Computed values

We ran r2SCAN+rVV10 on C11H21AuCl4N2 [Cmc21] and found that its calculated smallest direct gap including spin–orbit coupling (SOC) is 1.61 eV.
We ran r2SCAN+rVV10 on Ge1 Lu1 Te3 [P-31m] and found that its calculated smallest direct gap including spin–orbit coupling (SOC) is 1.10 eV.